First-principles data

## RuAl (Pm-3m), N trapped at a vacancy of Ru, N next to 2 Al and 3 Ru
RPBE on rescaled r2SCAN geometries results
remark: not checked against measurements
ZPE-uncorrected E_bind(N_i–vacancy) with attraction taken as positive: 0.36 eV
trapping energy of interstitial nitrogen at the vacancy (positive if trapping is favourable, including r2SCAN zero-point energy): 0.36 eV